Si–Si bond rupture in aqueous medium with OH⁻ as the etching species (silicon represented by the cluster SiH$_{2}$(OH)–SiH(SiH$_{3}$)$_{2}$), with 3 extra water molecules treated explicitly, 1 mol L⁻¹ etchant, direct pathway involving no adduct
functional: PBE0-D3(BJ)/SMD//B3LYP-D4
remark: this method missed its lab check
Gibbs free energy of the reactant complex relative to the separated reactants at 25 °C: -18.2 kJ mol⁻¹
free energy of the first transition state (Si–O bond formation, Si–Si bond breaking and hydrogen transfer) with respect to the isolated reactants at 25 °C: 53.8 kJ mol⁻¹
relative Gibbs energy ΔG of the intermediate (bond cleaved, incoming group bound to the central atom, 25 °C, separated reactants as zero): -27.9 kJ mol⁻¹
ΔG‡(TS2, H transfer) measured from the separated reactants at 25 °C: -19.4 kJ mol⁻¹
Gibbs free energy of the product complex relative to the separated reactants at 25 °C: -76.2 kJ mol⁻¹

OH-terminated α-Al$_{2}$O$_{3}$(0001) with a bridging-OH coverage of 15.3 per nm², reaction O-HfCl3* + H2O → O-HfCl2(OH)* + HCl (co-reactant's ligand exchange; following O-H* + HfCl4 → O-HfCl3* + HCl; the grafted Hf is bonded to one O and two OH of the surface), periodic surface cell, 1.37 nm²
functional: r2SCAN+rVV10
remark: not checked against measurements
adsorption energy before reaction (negative if bound): -0.78 eV
reaction energy after desorption of the gaseous product, relative to the separated reactants: 0.39 eV
energy change from separated reactants to products still adsorbed on the surface: -0.17 eV
product desorption energy: 0.56 eV